SrLaGa3O7 in Cmm2 | DFT-r2SCAN | refractive index for light polarized along the a axis 1.864 | nb 1.823 | refractive index for polarisation parallel to the c-axis 1.858 [measured: SrLaGa3O7 (melilite, P-421m): refractive index = 1.82 (single crystal, at 633 nm, Pr-doped)]
Na3In(PO4)2 in C2/m | DFT-r2SCAN | dE_g/dT at 300 K -1.45 meV/K | zero-point motion correction to the bandgap -686 meV | total bandgap shift (zero-point + thermal) at 300 K -951 meV | band gap shift ΔEg at 300 K relative to 0 K -265 meV | isotropic average of the electronic dielectric tensor 2.60
Ca2ZnN2 in I4/mmm | HSE06 with spin–orbit coupling | intrinsic S at T = 900 K (DOS scattering model) 282 μV K⁻¹
SrCaZnSbAs in Cmc2_1 | r2SCAN+rVV10 and r2SCAN | elastic constant C44 27.2 GPa | elastic constant C55 32.3 GPa | elastic constant C66 41.7 GPa
ordered BaZr0.75Ti0.25O3 in P4/mmm, conduction-band electrons | HSE06 with spin–orbit coupling | max. power factor/τ (T = 300 K) 3.5 ×10¹⁰ W/(m K² s) | max. power factor/τ (T = 600 K) 6.9 ×10¹⁰ W/(m K² s) | max. power factor/τ (T = 900 K) 10 ×10¹⁰ W/(m K² s)
GdScS3 in Pnma | DFT-HSE06 | electronic contribution to the dielectric constant 6.75 | refractive index (RI) 2.60 | birefringence 0.071 | R (below Eg) 0.197 | high-frequency polarizability α∞ 16.9 Å³ per formula unit
Ca2MnZrO6 in P2_1/c | r2SCAN+U | per-axis rms displacement of Ca atoms from equilibrium at 0 K 0.048 Å | per-axis rms displacement of Mn atoms from equilibrium at 0 K 0.033 Å | per-axis rms displacement of Zr atoms from equilibrium at 0 K 0.032 Å | per-axis rms displacement of O atoms from equilibrium at 0 K 0.056 Å
CaTa2O6 in C2/m, electrons | HSE06 with spin–orbit coupling | maximum power factor divided by relaxation time at 300 K with a Seebeck coefficient magnitude of at least 100 μV/K 9.3 ×10¹⁰ W/(m K² s)